Crystal, System, Method, Remark, Result
AlAs (space group F-43m) doped with Si to 1.4×10²¹ cm⁻³ (6.25% substitution of Al), "periodic array of neutral dopants, at the undoped r2SCAN lattice", r²SCAN, not checked against measurements, Δ(E_F − E_CBM) on switching on spin-orbit coupling for the pristine host in the rigid-band approximation (RBA) at the same n-type carrier density 0.000 eV
"InAlP₂(P-4m2):Ge_P 6.25%, 1.4×10²¹ cm⁻³", "ordered alloy, periodic array of neutral dopants, at the undoped r2SCAN lattice", r²SCAN, not checked against measurements, spin-orbit correction to the Fermi level's depth below the valence band maximum of the undoped host with rigid bands at the same hole density 0.026 eV
SiGe (space group F-43m) doped with Cd to 1.5×10²¹ cm⁻³ (6.25% substitution of Si), "ordered alloy, periodic array of neutral dopants, at the undoped r2SCAN lattice", r²SCAN, not checked against measurements, spin-orbit correction to the Fermi level's depth below the valence band maximum of the undoped host with rigid bands at the same hole density 0.057 eV
heavily doped GaAs (F-43m) with 3.12% substitution of Ga by Hg ([Hg] = 6.9×10²⁰ cm⁻³), "periodic array of neutral dopants, at the undoped r2SCAN lattice", r²SCAN, not checked against measurements, spin-orbit correction to the Fermi level's depth below the valence band maximum of the undoped host with rigid bands at the same hole density 0.097 eV
hexagonal InN (P63mc) in which Si substitutes for 2.78% of the In (dopant concentration 8.9×10²⁰ cm⁻³), "periodic array of neutral dopants, at the undoped r2SCAN lattice", r²SCAN, not checked against measurements, Δ(E_F − E_CBM) on switching on spin-orbit coupling for the pristine host in the rigid-band approximation (RBA) at the same n-type carrier density -0.002 eV
InAlP₂ in the P-4m2 structure with 6.25% substitution of Al by Be (6.8×10²⁰ cm⁻³), "ordered alloy, periodic array of neutral dopants, at the undoped r2SCAN lattice", r²SCAN, not checked against measurements, spin-orbit correction to the Fermi level's depth below the valence band maximum of the undoped host with rigid bands at the same hole density 0.025 eV
hexagonal ZnO (P63mc) in which Nb substitutes for 1.39% of the Zn (dopant concentration 5.9×10²⁰ cm⁻³), "periodic array of neutral dopants, at the undoped r2SCAN lattice, site symmetry m", r²SCAN, "not checked against measurements; another form is close in energy, and other methods may prefer it", Δ(E_F − E_CBM) on switching on spin-orbit coupling for the pristine host in the rigid-band approximation (RBA) at the same n-type carrier density 0.001 eV
heavily doped InSb (F-43m) with 3.12% substitution of In by Ge ([Ge] = 4.5×10²⁰ cm⁻³), "periodic array of neutral dopants, at the undoped r2SCAN+rVV10 lattice", r²SCAN, not checked against measurements, Δ(E_F − E_CBM) on switching on spin-orbit coupling for the pristine host in the rigid-band approximation (RBA) at the same n-type carrier density -0.122 eV
BAs (space group F-43m) doped with Si to 2.3×10²¹ cm⁻³ (6.25% substitution of B), "periodic array of neutral dopants, at the undoped r2SCAN lattice", r²SCAN, not checked against measurements, Δ(E_F − E_CBM) on switching on spin-orbit coupling for the pristine host in the rigid-band approximation (RBA) at the same n-type carrier density 0.000 eV
InSb (F-43m) with S on 6.25% of the Sb sites (9.0×10²⁰ cm⁻³), "periodic array of neutral dopants, at the undoped r2SCAN+rVV10 lattice", r²SCAN, not checked against measurements, Δ(E_F − E_CBM) on switching on spin-orbit coupling for the pristine host in the rigid-band approximation (RBA) at the same n-type carrier density -0.127 eV
hexagonal 2H-MoTe₂ (P63/mmc) with Te sites 2.08% occupied by I (5.4×10²⁰ dopants/cm³), "bulk layered crystal, periodic array of neutral dopants, at the undoped r2SCAN+rVV10 lattice", r²SCAN on r²SCAN+rVV10 geometries, not checked against measurements, Δ(E_F − E_CBM) on switching on spin-orbit coupling for the pristine host in the rigid-band approximation (RBA) at the same n-type carrier density -0.005 eV